Simulation summary

With r2SCAN, we obtain for a-FeCoB (atomic ratio Fe:Co:B = 50:40:10) (remark: a learned potential made the glass; some cells are partly ordered) a harmonic heat capacity (500 K) of 0.454 J/(g K) and a harmonic heat capacity (600 K) of 0.460 J/(g K).
Calculations on melt-quenched amorphous Te-Se-Ge (35 at.% Se and 25 at.% Ge, balance Te) with r2SCAN+rVV10 (remark: a learned potential made the glass) yield a harmonic heat capacity (100 K) of 0.190 J/(g K), a harmonic heat capacity (150 K) of 0.220 J/(g K), a harmonic heat capacity (200 K) of 0.234 J/(g K), a harmonic heat capacity (250 K) of 0.242 J/(g K), a harmonic heat capacity (300 K) of 0.246 J/(g K) and a harmonic heat capacity (400 K) of 0.251 J/(g K).
Calculations on melt-quenched amorphous tantalum zirconium lanthanum oxide (Zr/(Ta+Zr+La) = 0.35, La/(Ta+Zr+La) = 0.22) with r2SCAN+rVV10 (remark: a learned potential made the glass) yield a harmonic heat capacity (500 K) of 0.398 J/(g K) and a harmonic heat capacity (600 K) of 0.411 J/(g K).
Calculations on melt-quenched amorphous Si-N-O (17 at.% N and 9 at.% O, balance Si, mass density 2.383 g cm⁻³) with r2SCAN+rVV10 (remark: a learned potential made the glass) yield a harmonic heat capacity (500 K) of 0.880 J/(g K) and a harmonic heat capacity (600 K) of 0.916 J/(g K).
With r2SCAN+rVV10, we obtain for melt-quenched amorphous hafnium aluminum niobium oxide (Hf$_{0.76}$Al$_{0.19}$Nb$_{0.05}$O$_{1.93}$) (remark: a learned potential made the glass) a harmonic heat capacity (500 K) of 0.365 J/(g K) and a harmonic heat capacity (600 K) of 0.378 J/(g K).
Calculations on amorphous Co56B35Si9 with r2SCAN (remark: a learned potential made the glass) yield a harmonic heat capacity (500 K) of 0.581 J/(g K) and a harmonic heat capacity (600 K) of 0.597 J/(g K).
With r2SCAN+rVV10, we obtain for amorphous Si47B25Zn16La12 oxide (remark: a learned potential made the glass) a harmonic heat capacity (500 K) of 0.760 J/(g K) and a harmonic heat capacity (600 K) of 0.806 J/(g K).
Calculations on melt-quenched amorphous SiC (atomic ratio Si:C = 57:43, mass density 2.589 g cm⁻³) with r2SCAN+rVV10 (remark: a learned potential made the glass) yield a harmonic heat capacity (100 K) of 0.188 J/(g K), a harmonic heat capacity (150 K) of 0.365 J/(g K), a harmonic heat capacity (200 K) of 0.523 J/(g K), a harmonic heat capacity (250 K) of 0.654 J/(g K), a harmonic heat capacity (300 K) of 0.756 J/(g K) and a harmonic heat capacity (400 K) of 0.896 J/(g K).